Simulation summary

Compound	Symmetry	Case	Functional	Remark	Result
monoclinic HfO2	P21/c	Se on O's site, on the O site with 4 Hf neighbours at a mean 2.20 Å, net spin 0 μB at charge +4 and 1 μB at charge +3, in a metastable form at charge +3	DFT-r2SCAN	it has rearranged away from the named sites; one charge is never the lowest (negative U); such energies were too low in their lab check	classical (Franck-Condon) emission energy for radiative electron capture at charge +4 0.94 eV
hydroxylated α-cristobalite SiO2(101) surface with a single-silanol density of 4.9 OH/nm²	-	etch step (*O)2SiF2 + HCl(g) + H2O(g) → (*O)SiClF2 + *OH + H2O(g) (HCl breaking the Si-O back bond, with H2O as the proton's relay; once the site has reacted with 1 HF), 1.63 nm² surface cell	r2SCAN+rVV10	not checked against measurements; a better way to the gas may need less	energy change on desorption of the gaseous product 0.65 eV